Within HISS, an O vacancy with added 2 H near the interface of orthorhombic Hf0.5Zr0.5O2(100) on amorphous SiO2 (5.9 Å into the orthorhombic Hf0.5Zr0.5O2 from interface 1) (remark: one site in one model; the passivant doesn't stay bonded at the defect; the same calculation in HSE06 missed its lab check) is found to have an E(+4/+2) − Ev, orthorhombic Hf₀.₅Zr₀.₅O₂ of 3.03 eV.
Within HSE06, H interstitial near the o-Hf₀.₅Zr₀.₅O₂(100)/a-Al₂O₃ interface (1.4 Å into the orthorhombic Hf0.5Zr0.5O2 from interface 1, bonded to 1 O + 1 Zr at charge +1, bonded to 2 Hf + 1 Zr at charge -2) (remark: one site in one model; a metastable level; the H stays a proton, with its electrons on the stack's own atoms; this method missed its lab check) is found to have an E(+1/0) − Ev, orthorhombic Hf₀.₅Zr₀.₅O₂ of 5.36 eV, a (+1/0) CTL below the CBM of orthorhombic Hf₀.₅Zr₀.₅O₂ of 0.20 eV, a (+1/0) charge transition level above the VBM of amorphous Al₂O₃ of 5.06 eV, a trap depth below the conduction band of amorphous Al₂O₃, +1/0 transition of 0.38 eV, an E(0/-1) − Ev, orthorhombic Hf₀.₅Zr₀.₅O₂ of 2.72 eV and a (0/-1) CTL below the CBM of orthorhombic Hf₀.₅Zr₀.₅O₂ of 2.84 eV.